formula & case & functional & remark & stable charge state q at EF = EV (4H-SiC) [e] & q(EF = EC), 4H-SiC [e] \\
\hline
Si vacancy near the interface of SiO2 on 4H-SiC(11-20) & distance to interface 2: 6.8 Å, within 4H-SiC, site coordination: 4 C & TASK & one site in one model; shallow levels aren't counted; the defect moves or rebonds away from this site & 2 & -4 \\